DFT results

BaMnNb4O8 (P4/m, no. 83); r²SCAN (remark: the magnetic order is undecided); largest atomic magnetic moment: 2.77 Bohr magnetons; μ0M: 0.00 T; absolute spin polarisation at the Fermi level: 0.00 %
UReO6 (P212121, no. 19); r²SCAN+rVV10; largest atomic magnetic moment: 0.73 Bohr magnetons; μ0M: 0.00 T; lowest energy among non-FM spin configurations, referenced to FM: -2 meV per magnetic atom
CuAu2TiSe4 (R-3m); r²SCAN+rVV10 (remark: the magnetic order is undecided); largest atomic magnetic moment: 0.33 Bohr magnetons; μ0M: 0.02 T; absolute spin polarisation at the Fermi level: 24 %; lowest energy among non-FM spin configurations, referenced to FM: 0.0 meV per magnetic atom
Hf2VAu (I4/mmm, no. 139); r²SCAN; largest atomic magnetic moment: 2.10 Bohr magnetons; μ0M: 0.34 T; absolute spin polarisation at the Fermi level: 18 %; lowest energy among non-FM spin configurations, referenced to FM: 25 meV per magnetic atom
InCrBr7 (P-1, no. 2); r²SCAN+U+rVV10 (remark: the magnetic order is undecided); largest atomic magnetic moment: 2.91 Bohr magnetons; μ0M: 0.11 T; lowest energy among non-FM spin configurations, referenced to FM: 0.0 meV per magnetic atom
Ni3Cu3Te (C2/m, no. 12); r²SCAN (remark: the magnetic order is undecided); largest atomic magnetic moment: 0.64 Bohr magnetons; μ0M: 0.00 T; absolute spin polarisation at the Fermi level: 0.00 %; lowest energy among non-FM spin configurations, referenced to FM: -1 meV per magnetic atom
YCr (P6/mmm, no. 191); r²SCAN; largest atomic magnetic moment: 2.84 Bohr magnetons; μ0M: 0.00 T; absolute spin polarisation at the Fermi level: 0.00 %; lowest energy among non-FM spin configurations, referenced to FM: -351 meV per magnetic atom
Sr2CoRh (R3m); PBEsol; largest atomic magnetic moment: 1.27 Bohr magnetons; μ0M: 0.00 T; absolute spin polarisation at the Fermi level: 0.00 %; lowest energy among non-FM spin configurations, referenced to FM: -6 meV per magnetic atom
Fe3N3H2 (P-1, no. 2); r²SCAN; largest atomic magnetic moment: 3.01 Bohr magnetons; μ0M: 0.00 T
tetragonal rutile vanadium(IV) oxide; r²SCAN; largest atomic magnetic moment: 0.89 Bohr magnetons; μ0M: 0.40 T; absolute spin polarisation at the Fermi level: 100 %; lowest energy among non-FM spin configurations, referenced to FM: 20 meV per magnetic atom
Ru3Pd (R-3m, no. 166); r²SCAN (remark: the magnetic order is undecided); largest atomic magnetic moment: 0.43 Bohr magnetons; μ0M: 0.06 T; absolute spin polarisation at the Fermi level: 15 %; lowest energy among non-FM spin configurations, referenced to FM: 3 meV per magnetic atom
BiCd2Mn2InTe4 (Imm2, no. 44); r²SCAN+rVV10; largest atomic magnetic moment: 4.36 Bohr magnetons; μ0M: 0.00 T; lowest energy among non-FM spin configurations, referenced to FM: -55 meV per magnetic atom